Calculated properties

S$_{3}$Sr in Aea2, (100) surface plane, 6.7 Å film / HISS / electron affinity (EA): 2.92 eV
AsAuZr$_{4}$ in P4/mcc, zirconium-site titanium (TiZr), 1 in 16 / GAM (remark: doubtful: it includes the strain energy of another functional's geometry) / substitution energy: 0.51 eV
MgPbSe$_{3}$Sn in P3m1 / PET-OMAD-S (machine-learned potential) / elastic tensor component C$_{44}$: 38.28 GPa / Poisson's ratio (Hill): 0.294 / longitudinal sound speed in the polycrystalline material: 3.649 km/s / polycrystalline shear wave velocity: 1.972 km/s / Debye temperature derived from elastic moduli: 224.0 K
CuO$_{4}$U in P2$_{1}$/c, (010) surface plane, 9.9 Å film / DFT-r2SCAN / mean NN distance: 1.885 angstrom / film thickness measured between the outermost atomic centers: 9.600 angstrom / minimum interatomic distance: 1.839 angstrom
AsFeTa in Pnma, tantalum-site molybdenum (MoTa), 1 in 8 / DFT-PBEsol / D(E) averaged from about 0.4 eV below to about 0.4 eV above E$_{F}$: 0.606 states/eV per atom
As$_{4}$Sc$_{5}$Se in Immm / MACE-MPA-0 (machine-learned potential) (remark: without LO-TO splitting) / top zone-centre optical mode: 243 cm-1
NiTi in P2$_{1}$/m / DFT (LDA) (remark: doubtful: it includes the strain energy of another functional's geometry) / E$_{f}$: -0.41 eV atom⁻¹ [experiment: NiTi (B2, Pm-3m): formation enthalpy -67.7 kJ/mol (298.15 K, calorimetry)]
Ti5FeN6 in C2/m, (010) surface, 13.4 Å film / DFT-PBEsol (remark: not the ground state) / D(E) averaged from about 0.2 eV below to about 0.2 eV above E$_{F}$: 0.455 states/eV per atom / DOS spin polarization near E$_{F}$: -6.42 % / largest atomic spin magnetic moment: 3.068 Bohr magnetons